DFT results

C2N2 in Pbca, no. 61 | evGW@r2SCAN | theoretical band gap 9.9 eV
ordered ZnS0.25Te0.75 in P-43m, no. 215 | PBEsol | directional harmonic mean hole mass ⟨1/m_h*⟩⁻¹ 0.202 m0
La2Ni2In in P4/mbm, no. 127, biaxially strained by +2.4% in the (100) plane | MACE-MPA-0 (machine-learned potential) | E(ε) − E(0) 4.306 meV per atom | mean in-plane stress σ_∥ (positive = tensile) 1.548 GPa
YRu in P63/mmc, no. 194 | PBEsol | ΔE_f -0.2 eV per atom